Computed values

We ran DD-PBE0 on HSE06 geometries on interstitial Ta in zinc-blende GaAs in F-43m (charge +1, spin 1, about C3v symmetry, nucleus: As with 4 Ga at 2.45 to 2.59 Å and 1 Ta at 2.89 Å, 2.89 Å from the atom with the most spin, mean of 3 alike) and found that its quadrupole coupling eQVzz/h of ⁷⁵As is 44.7 MHz and its net spin on the atom (in its Voronoi cell) is 0.043 electrons.